Computed values

At the r2SCAN level, an O atom (bonded to 1 Ga and 3 Zn; 4.00 Å from the defect) at interstitial H (charge -1; as H on metal; nearest metals Ga at 1.6 Å, Ga at 1.8 Å, Ga at 2.6 Å, Zn at 2.7 Å and Zn at 3.4 Å) in amorphous InGaZnO4 with a low mass density of 5.24 g cm⁻³ (remark: not checked against measurements; a learned potential made the glass; usually not the lowest form at this charge; without the cell's charged background, about 0.2 eV higher per unit of positive charge; with the core hole its sign may differ) shows an initial-state O 1s core-level binding energy shift relative to the O average in the defect-free film of 0.37 eV and an O 1s binding energy shift without final-state effects, relative to the same atom in the absence of the defect of -0.03 eV.